DFT results

| compound | system | method | remark | result |
|---|---|---|---|---|
| polar o-phase (Pca21) Hf0.5Zr0.5O2 (001) film with 4 layers of metal ions and vacuum on both sides | polar axis c, Hf and Zr in alternate planes, with 2 × (O replaced by 2 F) on each face per 26 Å² cell, faces named by its polarization as cut | r2SCAN+rVV10 | not checked against measurements; the film left that phase as it relaxed, and what it became depends on the search; the k-mesh can miss a band edge | ionization energy at the positive polar face 7.85 eV; ionization potential (IP) of the negative polar face 7.85 eV; E_ea (positively polarised face) 3.26 eV; electron affinity (negative polarization face) 3.26 eV; calculated E_gap (counting any surface states) 4.59 eV |
| polar o-phase (Pca21) HfO2 (111) film with 5 layers of metal ions and vacuum on both sides | polar axis c, with 4 H2O taken up on each face per 45 Å² cell | one-shot HSE06 on r2SCAN+rVV10 orbitals and geometries | not checked against measurements; some molecules are loosely bound and turn easily; sensitive to the arrangement of H; the k-mesh can miss a band edge | ionization energy at the positive polar face 5.07 eV; ionization potential (IP) of the negative polar face 6.83 eV; E_ea (positively polarised face) 0.86 eV; electron affinity (negative polarization face) 2.62 eV; calculated E_gap (counting any surface states) 4.21 eV |
| a free-standing (101) film of 5 cation layers cut from tetragonal (P42/nmc) ZrO2 | indexed on a 3.6 × 3.6 × 5.2 Å cell, with 4 H2O taken up on each face per 45 Å² cell | r2SCAN+rVV10 | not checked against measurements; sensitive to the arrangement of H; the k-mesh can miss a band edge | mean IE of the two faces 5.92 eV; depth of the conduction band minimum below the vacuum level, averaged over both faces 1.16 eV; calculated E_gap (counting any surface states) 4.77 eV |